Calculations on In on Si's site at the Si core of the basal 90° Shockley partial in SiC (space group P63mc) (4H polytype, Burgers vector 1/3⟨1-100⟩, line along ⟨11-20⟩, glide plane (0001), core structure: glide set, with the single-period reconstruction, one defect per 12.3 Å of line) with r²SCAN (remark: this method missed its lab check in Si; the clean core has a lower form, which was corrected for) yield a segregation energy to the dislocation for charge state -1, sign chosen so that positive means attraction of 1.04 eV and a segregation energy to the dislocation for charge state 0, sign chosen so that positive means attraction of 1.56 eV.